DFT results

aqueous [Au(C2HO4)(H2O)3]²⁺ (square planar, singlet, ligand bound by 1 carboxyl O, protonated at carboxyl O; ligand, in any protonation state: oxalate) was studied in ωB97M-V/SMD//B3LYP-D4 with no outer waters, where its highest occupied molecular orbital (HOMO) energy equals -11.167 eV, its E(LUMO) (may correspond to a diffuse state) equals -2.848 eV, its solvation free energy (continuum model) equals -1048.0 kJ/mol and its dipole moment relative to the centre of mass equals 16.67 D.
aqueous [Cr(H2PO4)2(H2O)4]⁺ (octahedral, quartet, ligand bound by 2 phosphoryl O, protonated at phosphoryl O ×4; ligand, in any protonation state: phosphate) was studied in ωB97M-V/SMD//B3LYP-D4 with no outer waters, where its highest occupied molecular orbital (HOMO) energy equals -10.926 eV, its E(LUMO) (may correspond to a diffuse state) equals 0.047 eV, its solvation free energy (continuum model) equals -439.3 kJ/mol and its dipole moment relative to the centre of mass equals 20.98 D.